- amorphous In-Ga oxide (In:Ga = 1:5), O atom (bonded to 1 In and 2 Ga; 3.37 Å from the defect) at an O vacancy holding two H (charge 0; as two H on metals; the missing O was bonded to 3 Ga; nearest metals Ga at 2.0 Å, Ga at 2.1 Å, Ga at 2.5 Å, Ga at 3.4 Å and In at 3.5 Å): DFT-r2SCAN (remark: not checked against measurements; a learned potential made the glass; with the core hole its sign may differ) ΔE_B(O 1s, initial state) with respect to the pristine-film O average 0.29 eV, defect-induced initial-state shift in the O 1s binding energy of the same atom 0.03 eV
- amorphous Ga-Zn-O with Ga:Zn = 1:2, O atom (neighbours Ga at 1.82 Å (which has 4 O), Ga at 1.89 Å (4 O), Ga at 1.91 Å (4 O); 2.5 Å from the defect) at an O vacancy (charge +2; the missing O was bonded to 2 Ga and 2 Zn; nearest metals Zn at 2.1 Å, Ga at 2.2 Å, Ga at 2.5 Å, Zn at 2.6 Å and Zn at 3.1 Å): DFT-r2SCAN (remark: not checked against measurements; a learned potential made the glass; includes a lasting rearrangement of the glass; without the cell's charged background, about 0.2 eV higher per unit of positive charge; with the core hole its sign may differ) ΔE_B(O 1s, initial state) with respect to the pristine-film O average 0.77 eV, defect-induced initial-state shift in the O 1s binding energy of the same atom 0.63 eV
- amorphous In-Ga-O with In:Ga = 1:2, O atom (bonded to 2 In and 1 Ga; 3.50 Å from the defect) at an O vacancy (charge 0; the missing O was bonded to 1 In and 2 Ga; nearest metals Ga at 1.2 Å, In at 2.2 Å, Ga at 2.6 Å, Ga at 2.8 Å and Ga at 3.5 Å): DFT-r2SCAN (remark: not checked against measurements; a learned potential made the glass; with the core hole its sign may differ) ΔE_B(O 1s, initial state) with respect to the pristine-film O average -0.77 eV, defect-induced initial-state shift in the O 1s binding energy of the same atom 0.03 eV
- amorphous mixed oxide of indium, gallium and zinc in the atomic proportions 10:1:1, O atom (bonded to 4 In; 3.10 Å from the defect) at interstitial H (charge -1; as H on metal; nearest metals In at 1.7 Å, In at 2.0 Å, In at 3.1 Å, In at 3.5 Å and Ga at 3.7 Å): DFT-r2SCAN (remark: not checked against measurements; a learned potential made the glass; usually not the lowest form at this charge; without the cell's charged background, about 0.2 eV higher per unit of positive charge; with the core hole its sign may differ) ΔE_B(O 1s, initial state) with respect to the pristine-film O average 0.21 eV, defect-induced initial-state shift in the O 1s binding energy of the same atom -0.27 eV
- amorphous In-Zn oxide (In:Zn = 1:1), O atom (bonded to 1 In and 3 Zn; 3.68 Å from the defect) at an O vacancy holding one H (charge +1; as H on metal; the missing O was bonded to 1 In and 2 Zn; nearest metals Zn at 1.8 Å, In at 2.1 Å, Zn at 2.4 Å, Zn at 3.4 Å and Zn at 3.5 Å): DFT-r2SCAN (remark: not checked against measurements; a learned potential made the glass; the structure isn't a minimum in HSE06; without the cell's charged background, about 0.2 eV higher per unit of positive charge; with the core hole its sign may differ) ΔE_B(O 1s, initial state) with respect to the pristine-film O average -0.39 eV, defect-induced initial-state shift in the O 1s binding energy of the same atom 0.02 eV
- amorphous In-Ga-O with In:Ga = 2:1, O atom (bonded to 4 In; to 3 In without the defect; 2.40 Å from the defect) at interstitial H (charge -1; as H on metal; nearest metals In at 1.8 Å, In at 2.0 Å, In at 2.1 Å, Ga at 3.2 Å and In at 3.5 Å): DFT-r2SCAN (remark: not checked against measurements; a learned potential made the glass; usually not the lowest form at this charge; without the cell's charged background, about 0.2 eV higher per unit of positive charge; with the core hole its sign may differ) ΔE_B(O 1s, initial state) with respect to the pristine-film O average 0.20 eV, defect-induced initial-state shift in the O 1s binding energy of the same atom 0.28 eV
- a-InGaZnO4 at a low density of 5.24 g/cm³, O atom (bonded to 2 In and 1 Ga; 3.21 Å from the defect) at an O vacancy with one H 4.2 Å away (charge -1; as H on metal; the missing O was bonded to 2 In and 1 Zn; the metals nearest to the vacant site are In at 1.6 Å, In at 1.8 Å, Zn at 2.2 Å, Zn at 2.6 Å and In at 3.4 Å): DFT-r2SCAN (remark: not checked against measurements; a learned potential made the glass; metals trap two of the electrons, and in HSE06 such forms are almost never as stable as charge +1; without the cell's charged background, about 0.2 eV higher per unit of positive charge; with the core hole its sign may differ) ΔE_B(O 1s, initial state) with respect to the pristine-film O average 0.11 eV, defect-induced initial-state shift in the O 1s binding energy of the same atom -0.06 eV
- amorphous In-Ga-O with In:Ga = 3:1, O atom (bonded to 3 In; 1.47 Å from the defect) at interstitial H (charge -1; as a hydroxyl; nearest metals In at 2.3 Å, In at 2.4 Å, In at 2.7 Å, In at 2.9 Å and In at 2.9 Å): DFT-r2SCAN (remark: not checked against measurements; a learned potential made the glass; metals trap two of the electrons, and in HSE06 such forms are almost never as stable as charge +1; without the cell's charged background, about 0.2 eV higher per unit of positive charge; with the core hole its sign may differ) ΔE_B(O 1s, initial state) with respect to the pristine-film O average -0.35 eV, defect-induced initial-state shift in the O 1s binding energy of the same atom -0.56 eV
- amorphous mixed oxide of indium, gallium and zinc in the atomic proportions 3:2:1, O atom (bonded to 2 In and 2 Ga; 2.78 Å from the defect) at an O vacancy holding two H (charge 0; as two H on metals; the missing O was bonded to 2 In and 1 Ga; nearest metals Ga at 2.0 Å, In at 2.0 Å, In at 2.2 Å, Ga at 3.2 Å and Ga at 3.4 Å): DFT-r2SCAN (remark: not checked against measurements; a learned potential made the glass; with the core hole its sign may differ) ΔE_B(O 1s, initial state) with respect to the pristine-film O average 0.07 eV, defect-induced initial-state shift in the O 1s binding energy of the same atom -0.05 eV
- amorphous In-Zn-O with In:Zn = 2:1, O atom (bonded to 4 In; 2.85 Å from the defect) at an O vacancy (charge 0; the missing O was bonded to 3 In and 1 Zn; nearest metals Zn at 1.8 Å, In at 1.8 Å, In at 2.5 Å, In at 2.7 Å and Zn at 3.8 Å): DFT-r2SCAN (remark: not checked against measurements; a learned potential made the glass; with the core hole its sign may differ) ΔE_B(O 1s, initial state) with respect to the pristine-film O average 0.28 eV, defect-induced initial-state shift in the O 1s binding energy of the same atom 0.12 eV
- amorphous mixed oxide of indium, gallium and zinc in the atomic proportions 2:1:1, O atom (bonded to 3 In; 3.33 Å from the defect) at two interstitial H from a split H2 (charge 0; as one H on metal and a hydroxyl; the metals nearest to either H are In at 1.7 Å, Zn at 2.5 Å, Ga at 2.6 Å, In at 2.6 Å and Ga at 3.0 Å): DFT-r2SCAN (remark: not checked against measurements; a learned potential made the glass; the structure isn't a minimum in HSE06; with the core hole its sign may differ) ΔE_B(O 1s, initial state) with respect to the pristine-film O average -0.06 eV, defect-induced initial-state shift in the O 1s binding energy of the same atom 0.25 eV
- amorphous In-Ga-Zn oxide (In:Ga:Zn = 1:1:2), O atom (neighbours Zn at 1.92 Å (which has 3 O), Ga at 1.93 Å (4 O), Zn at 2.11 Å (5 O), In at 2.17 Å (6 O); 2.55 Å from the defect) at an O vacancy holding one H (charge -1; as H on metal; the missing O was bonded to 1 In, 1 Ga and 2 Zn; nearest metals In at 1.7 Å, Zn at 2.1 Å, Zn at 2.2 Å, Ga at 2.6 Å and Ga at 3.5 Å): DFT-r2SCAN (remark: not checked against measurements; a learned potential made the glass; metals trap two of the electrons, and in HSE06 such forms are almost never as stable as charge +1; without the cell's charged background, about 0.2 eV higher per unit of positive charge; with the core hole its sign may differ) ΔE_B(O 1s, initial state) with respect to the pristine-film O average -0.07 eV, defect-induced initial-state shift in the O 1s binding energy of the same atom -0.86 eV
- amorphous In-Zn oxide (In:Zn = 1:3), O atom (bonded to 1 In and 3 Zn; 3.24 Å from the defect) at an O vacancy with one H 3.4 Å away (charge -1; as H on metal; the missing O was bonded to 4 Zn; the metals nearest to the vacant site are In at 1.8 Å, Zn at 1.9 Å, Zn at 1.9 Å, Zn at 2.7 Å and Zn at 3.1 Å): DFT-r2SCAN (remark: not checked against measurements; a learned potential made the glass; it may ionize in a larger cell; metals trap two of the electrons, and in HSE06 such forms are almost never as stable as charge +1; without the cell's charged background, about 0.2 eV higher per unit of positive charge; with the core hole its sign may differ) ΔE_B(O 1s, initial state) with respect to the pristine-film O average 0.20 eV, defect-induced initial-state shift in the O 1s binding energy of the same atom -0.01 eV
- amorphous In-Zn-O with In:Zn = 1:5, O atom (bonded to 1 In and 3 Zn; 3.79 Å from the defect) at interstitial H (charge -1; as a hydroxyl; nearest metals Zn at 2.5 Å, Zn at 2.5 Å, Zn at 2.5 Å, Zn at 2.6 Å and Zn at 3.1 Å): DFT-r2SCAN (remark: not checked against measurements; a learned potential made the glass; it may ionize in a larger cell; metals trap two of the electrons, and in HSE06 such forms are almost never as stable as charge +1; without the cell's charged background, about 0.2 eV higher per unit of positive charge; with the core hole its sign may differ) ΔE_B(O 1s, initial state) with respect to the pristine-film O average -0.50 eV, defect-induced initial-state shift in the O 1s binding energy of the same atom -0.08 eV
- amorphous mixed oxide of indium, gallium and zinc in the atomic proportions 2:1:2, O atom (bonded to 1 In and 2 Ga; 3.10 Å from the defect) at an O vacancy (charge 0; the missing O was bonded to 2 Ga and 1 Zn; nearest metals Ga at 1.3 Å, Zn at 1.9 Å, Ga at 2.7 Å, Zn at 2.8 Å and In at 3.4 Å): DFT-r2SCAN (remark: not checked against measurements; a learned potential made the glass; includes a lasting rearrangement of the glass; with the core hole its sign may differ) ΔE_B(O 1s, initial state) with respect to the pristine-film O average 0.09 eV, defect-induced initial-state shift in the O 1s binding energy of the same atom -0.15 eV
- amorphous mixed oxide of indium, gallium and zinc in the atomic proportions 4:2:3, O atom (bonded to 2 In and 1 Ga; 3.72 Å from the defect) at an O vacancy holding one H (charge -1; as H on metal; the missing O was bonded to 3 In and 1 Zn; nearest metals In at 2.0 Å, In at 2.0 Å, Zn at 2.3 Å, In at 2.7 Å and Zn at 3.2 Å): DFT-r2SCAN (remark: not checked against measurements; a learned potential made the glass; it may ionize in a larger cell; metals trap two of the electrons, and in HSE06 such forms are almost never as stable as charge +1; without the cell's charged background, about 0.2 eV higher per unit of positive charge; with the core hole its sign may differ) ΔE_B(O 1s, initial state) with respect to the pristine-film O average 0.14 eV, defect-induced initial-state shift in the O 1s binding energy of the same atom -0.15 eV
- amorphous In-Zn-O with In:Zn = 5:1, O atom (bonded to 3 In; to 4 In without the defect; 3.65 Å from the defect) at interstitial H (charge -1; as a hydroxyl; nearest metals In at 2.7 Å, In at 2.7 Å, In at 2.9 Å, In at 3.3 Å and In at 3.3 Å): DFT-r2SCAN (remark: not checked against measurements; a learned potential made the glass; metals trap two of the electrons, and in HSE06 such forms are almost never as stable as charge +1; includes a lasting rearrangement of the glass; without the cell's charged background, about 0.2 eV higher per unit of positive charge; with the core hole its sign may differ) ΔE_B(O 1s, initial state) with respect to the pristine-film O average -0.43 eV, defect-induced initial-state shift in the O 1s binding energy of the same atom -0.28 eV
- amorphous Ga-Zn-O with Ga:Zn = 1:1, O atom (bonded to 1 Ga and 2 Zn; 2.91 Å from the defect) at an O vacancy holding one H (charge +1; as H on metal; the missing O was bonded to 1 Ga and 3 Zn; nearest metals Ga at 1.9 Å, Zn at 2.1 Å, Zn at 2.7 Å, Ga at 2.8 Å and Zn at 3.1 Å): DFT-r2SCAN (remark: not checked against measurements; a learned potential made the glass; without the cell's charged background, about 0.2 eV higher per unit of positive charge; with the core hole its sign may differ) ΔE_B(O 1s, initial state) with respect to the pristine-film O average -0.55 eV, defect-induced initial-state shift in the O 1s binding energy of the same atom 0.12 eV
- amorphous In-Ga-Zn oxide (In:Ga:Zn = 5:1:3), O atom (bonded to 3 In and 1 Zn; 2.89 Å from the defect) at an O vacancy (charge +2; the missing O was bonded to 2 In and 2 Zn; nearest metals In at 2.1 Å, Zn at 2.2 Å, In at 2.6 Å, Zn at 2.8 Å and In at 3.4 Å): DFT-r2SCAN (remark: not checked against measurements; a learned potential made the glass; without the cell's charged background, about 0.2 eV higher per unit of positive charge; with the core hole its sign may differ) ΔE_B(O 1s, initial state) with respect to the pristine-film O average 0.40 eV, defect-induced initial-state shift in the O 1s binding energy of the same atom 0.10 eV
- amorphous mixed oxide of indium, gallium and zinc in the atomic proportions 2:1:3, O atom (bonded to 1 In and 3 Zn; 3.49 Å from the defect) at interstitial H (charge +1; as a hydroxyl; nearest metals In at 2.5 Å, Zn at 2.6 Å, In at 2.6 Å, Zn at 2.7 Å and Zn at 2.8 Å): DFT-r2SCAN (remark: not checked against measurements; a learned potential made the glass; without the cell's charged background, about 0.2 eV higher per unit of positive charge; with the core hole its sign may differ) ΔE_B(O 1s, initial state) with respect to the pristine-film O average 0.10 eV, defect-induced initial-state shift in the O 1s binding energy of the same atom 0.04 eV
- amorphous In-Ga oxide (In:Ga = 1:1), O atom (bonded to 2 In and 1 Ga; 3.55 Å from the defect) at an O vacancy with one H 4.3 Å away (charge -1; as H on metal; the missing O was bonded to 1 In and 2 Ga; the metals nearest to the vacant site are Ga at 1.6 Å, Ga at 1.7 Å, In at 1.8 Å, Ga at 2.7 Å and Ga at 4.2 Å): DFT-r2SCAN (remark: not checked against measurements; a learned potential made the glass; metals trap two of the electrons, and in HSE06 such forms are almost never as stable as charge +1; without the cell's charged background, about 0.2 eV higher per unit of positive charge; with the core hole its sign may differ) ΔE_B(O 1s, initial state) with respect to the pristine-film O average -0.19 eV, defect-induced initial-state shift in the O 1s binding energy of the same atom 0.01 eV
- amorphous Ga-Zn-O with Ga:Zn = 2:1, O atom (bonded to 3 Ga; to 3 Ga and 1 Zn without the defect; 3.49 Å from the defect) at an O vacancy (charge 0; the missing O was bonded to 3 Ga; nearest metals Ga at 1.6 Å, Ga at 1.7 Å, Zn at 3.4 Å, Zn at 3.4 Å and Ga at 3.5 Å): DFT-r2SCAN (remark: not checked against measurements; a learned potential made the glass; includes a lasting rearrangement of the glass; with the core hole its sign may differ) ΔE_B(O 1s, initial state) with respect to the pristine-film O average -0.53 eV, defect-induced initial-state shift in the O 1s binding energy of the same atom -0.03 eV
- amorphous mixed oxide of indium, gallium and zinc in the atomic proportions 1:4:1, O atom (neighbours Ga at 1.78 Å (which has 3 O), Ga at 1.88 Å (5 O), Zn at 1.93 Å (5 O); 2.77 Å from the defect) at an O vacancy holding one H (charge -1; as H on metal; the missing O was bonded to 3 Ga; nearest metals Ga at 1.6 Å, Ga at 1.7 Å, Ga at 2.1 Å, Ga at 3.4 Å and Ga at 3.5 Å): DFT-r2SCAN (remark: not checked against measurements; a learned potential made the glass; metals trap two of the electrons, and in HSE06 such forms are almost never as stable as charge +1; without the cell's charged background, about 0.2 eV higher per unit of positive charge; with the core hole its sign may differ) ΔE_B(O 1s, initial state) with respect to the pristine-film O average -0.96 eV, defect-induced initial-state shift in the O 1s binding energy of the same atom -0.46 eV
- amorphous mixed oxide of indium, gallium and zinc in the atomic proportions 1:3:6, O atom (bonded to 1 In, 1 Ga and 2 Zn; 3.56 Å from the defect) at interstitial H (charge +1; as a hydroxyl; nearest metals Ga at 2.4 Å, Ga at 2.5 Å, Zn at 2.8 Å, In at 3.4 Å and Zn at 3.5 Å): DFT-r2SCAN (remark: not checked against measurements; a learned potential made the glass; without the cell's charged background, about 0.2 eV higher per unit of positive charge; with the core hole its sign may differ) ΔE_B(O 1s, initial state) with respect to the pristine-film O average 0.08 eV, defect-induced initial-state shift in the O 1s binding energy of the same atom 0.18 eV
- amorphous Ga-Zn-O with Ga:Zn = 5:1, O atom (neighbours Ga at 1.81 Å (which has 4 O), Ga at 1.90 Å (3 O), Zn at 1.96 Å (4 O); 3.1 Å from the defect) at an O vacancy (charge 0; the missing O was bonded to 3 Ga; nearest metals Ga at 1.5 Å, Ga at 1.5 Å, Ga at 2.4 Å, Ga at 2.9 Å and Ga at 3.3 Å): DFT-r2SCAN (remark: not checked against measurements; a learned potential made the glass; with the core hole its sign may differ) ΔE_B(O 1s, initial state) with respect to the pristine-film O average -0.29 eV, defect-induced initial-state shift in the O 1s binding energy of the same atom -0.40 eV
- amorphous mixed oxide of indium, gallium and zinc in the atomic proportions 3:1:2, O vacancy (charge +2): DFT-r2SCAN (remark: not checked against measurements; a learned potential made the glass; without the cell's charged background, about 0.2 eV higher per unit of positive charge; with the core hole its sign may differ; some sites aren't minima in HSE06; some sites include a lasting rearrangement of the glass) initial-state O 1s binding energy shift (averaged over O atoms within 4 Å of the defect, relative to the same atoms in the defect-free structure, mean of 29 sites) 0.18 eV, initial-state O 1s binding energy shift (averaged over O atoms within 4 Å of the defect, relative to the same atoms in the defect-free structure, minimum of 29 sites) -0.06 eV, initial-state chemical shift of the O 1s binding energy (average for neighbouring O atoms up to 4 Å from the defect, relative to their own defect-free values, upper end of the range over 29 sites) 0.39 eV
- a-In2O3, O atom (bonded to 3 In; to 4 In without the defect; 1.52 Å from the defect) at an O vacancy (charge +2; the missing O was bonded to 4 In; nearest metals In at 2.4 Å, In at 2.4 Å, In at 2.4 Å, In at 2.5 Å and In at 3.1 Å): DFT-r2SCAN (remark: not checked against measurements; a learned potential made the glass; without the cell's charged background, about 0.2 eV higher per unit of positive charge; with the core hole its sign may differ) ΔE_B(O 1s, initial state) with respect to the pristine-film O average 0.19 eV, defect-induced initial-state shift in the O 1s binding energy of the same atom 0.57 eV
- amorphous Ga-Zn oxide (Ga:Zn = 1:5), O atom (bonded to 2 Ga and 2 Zn; 3.45 Å from the defect) at interstitial H (charge -1; as H on metal; nearest metals Zn at 1.7 Å, Zn at 1.8 Å, Zn at 2.9 Å, Zn at 3.0 Å and Ga at 3.1 Å): DFT-r2SCAN (remark: not checked against measurements; a learned potential made the glass; usually not the lowest form at this charge; without the cell's charged background, about 0.2 eV higher per unit of positive charge; with the core hole its sign may differ) ΔE_B(O 1s, initial state) with respect to the pristine-film O average 0.28 eV, defect-induced initial-state shift in the O 1s binding energy of the same atom 0.23 eV
- amorphous mixed oxide of indium, gallium and zinc in the atomic proportions 1:2:1, O atom (bonded to 1 In, 2 Ga and 1 Zn; 2.98 Å from the defect) at interstitial H (charge +1; as a hydroxyl; nearest metals Ga at 2.4 Å, Ga at 2.5 Å, Zn at 2.9 Å, In at 3.1 Å and Ga at 3.2 Å): DFT-r2SCAN (remark: not checked against measurements; a learned potential made the glass; without the cell's charged background, about 0.2 eV higher per unit of positive charge; with the core hole its sign may differ) ΔE_B(O 1s, initial state) with respect to the pristine-film O average 0.04 eV, defect-induced initial-state shift in the O 1s binding energy of the same atom 0.14 eV
- amorphous mixed oxide of indium, gallium and zinc in the atomic proportions 5:1:6, O atom (bonded to 2 In and 2 Zn; 2.35 Å from the defect) at interstitial H (charge +1; as a hydroxyl; nearest metals In at 2.5 Å, In at 2.6 Å, In at 2.7 Å, Ga at 2.7 Å and Zn at 3.0 Å): DFT-r2SCAN (remark: not checked against measurements; a learned potential made the glass; without the cell's charged background, about 0.2 eV higher per unit of positive charge; with the core hole its sign may differ) ΔE_B(O 1s, initial state) with respect to the pristine-film O average -0.04 eV, defect-induced initial-state shift in the O 1s binding energy of the same atom 0.16 eV
- amorphous mixed oxide of indium, gallium and zinc in the atomic proportions 3:1:1, O atom (bonded to 3 In and 1 Zn; 2.87 Å from the defect) at an O vacancy (charge +2; the missing O was bonded to 2 In, 1 Ga and 1 Zn; nearest metals Zn at 2.3 Å, In at 2.5 Å, In at 2.7 Å, Ga at 2.9 Å and In at 3.1 Å): DFT-r2SCAN (remark: not checked against measurements; a learned potential made the glass; without the cell's charged background, about 0.2 eV higher per unit of positive charge; with the core hole its sign may differ) ΔE_B(O 1s, initial state) with respect to the pristine-film O average 0.28 eV, defect-induced initial-state shift in the O 1s binding energy of the same atom 0.17 eV
- amorphous mixed oxide of indium, gallium and zinc in the atomic proportions 2:3:1, O atom (bonded to 2 In and 1 Ga; 3.65 Å from the defect) at interstitial H (charge -1; as a hydroxyl; nearest metals Zn at 2.2 Å, In at 2.4 Å, In at 2.6 Å, In at 2.8 Å and Ga at 3.3 Å): DFT-r2SCAN (remark: not checked against measurements; a learned potential made the glass; metals trap two of the electrons, and in HSE06 such forms are almost never as stable as charge +1; without the cell's charged background, about 0.2 eV higher per unit of positive charge; with the core hole its sign may differ) ΔE_B(O 1s, initial state) with respect to the pristine-film O average -0.31 eV, defect-induced initial-state shift in the O 1s binding energy of the same atom -0.46 eV